First-principles data

HSE06 predicts that Ba4OCl6 [P63mc] has an enthalpy of formation of -2.81 eV per atom.

r²SCAN predicts that BiCoTi [F4̄3m, no. 216] has an enthalpy of formation of -0.27 eV per atom.

r²SCAN gives MoYN₃ [Pna2₁, no. 33] an enthalpy of formation of -1.07 eV per atom.

r²SCAN predicts that CoMoB [Pnma, no. 62] has an enthalpy of formation of -0.38 eV per atom.

r2SCAN+rVV10 gives Pd₅Sr [P6/mmm, no. 191] an enthalpy of formation of -0.36 eV per atom.

r²SCAN gives CuMn5S8 [F-43m] an enthalpy of formation of -0.86 eV per atom.

r²SCAN gives PtSc₂ [Pnma, no. 62] an enthalpy of formation of -1.05 eV per atom.

r2SCAN+rVV10 gives Zn₂HgTe₃ [Cc, no. 9] an enthalpy of formation of -0.41 eV per atom.

r²SCAN gives Cu₄Tm₃Ge₄ [Immm, no. 71] an enthalpy of formation of -0.69 eV per atom.

r²SCAN predicts that GaHf6N3 [P21/m] has an enthalpy of formation of -1.26 eV per atom.

r²SCAN predicts that Sn₃ZnRb [Cmcm, no. 63] has an enthalpy of formation of -0.15 eV per atom.

r2SCAN+U+rVV10 gives Cu5O2(PO4)2 [P-1] an enthalpy of formation of -1.53 eV per atom.

r²SCAN predicts that Zn₂Ir₃Si [P3̄m1, no. 164] has an enthalpy of formation of -0.45 eV per atom.

r²SCAN predicts that SnAl₂O₄ [Ama2, no. 40] has an enthalpy of formation of -2.68 eV per atom.

r²SCAN gives Au₅Cu₂ [C2/c, no. 15] an enthalpy of formation of -0.01 eV per atom.

r²SCAN gives RuAsTe [P2₁/c, no. 14] an enthalpy of formation of -0.48 eV per atom.

r²SCAN predicts that Co₆Y₁₂Li [Im3̄, no. 204] has an enthalpy of formation of -0.04 eV per atom.

r²SCAN predicts that Ir₄Mn [I4/m, no. 87] has an enthalpy of formation of -0.19 eV per atom.

r2SCAN+U+rVV10 gives Rb₂Cu(SO₄)₂·6H₂O [P2₁/c, no. 14] an enthalpy of formation of -1.38 eV per atom.

r²SCAN predicts that CuMn₃La₂Ge₄ [P4̄m2, no. 115] has an enthalpy of formation of -0.62 eV per atom.

r²SCAN predicts that Hf₂ScN₃ [P3̄m1, no. 164] has an enthalpy of formation of -2.04 eV per atom.

r²SCAN predicts that K2BaF4 [I41/amd] has an enthalpy of formation of -3.42 eV per atom.

r2SCAN+U predicts that V₂NaO₄ [C2/c, no. 15] has an enthalpy of formation of -2.40 eV per atom.

r²SCAN gives Zn₂Li₃SbO₆ [C2/m, no. 12] an enthalpy of formation of -1.88 eV per atom.

r2SCAN+U predicts that Ti2SnO6 [P-31m] has an enthalpy of formation of -2.81 eV per atom.

r²SCAN predicts that GaInZnS₄ [I4̄, no. 82] has an enthalpy of formation of -0.86 eV per atom.

r²SCAN predicts that MgAs2O6 [P-31m] has an enthalpy of formation of -1.77 eV per atom.

r2SCAN+rVV10 gives AlZnSbTe [R3m, no. 160] an enthalpy of formation of -0.37 eV per atom.

r2SCAN+rVV10 predicts that half-Heusler BiNiSc has an enthalpy of formation of -0.71 eV per atom.

r2SCAN+U gives Mg₂FeO₅B [Pbam, no. 55] an enthalpy of formation of -2.64 eV per atom.

r²SCAN predicts that WSm₂N₄ [Fddd, no. 70] has an enthalpy of formation of -1.39 eV per atom.

r²SCAN predicts that Sn₃GaCo₄ [R3, no. 146] has an enthalpy of formation of 0.15 eV per atom.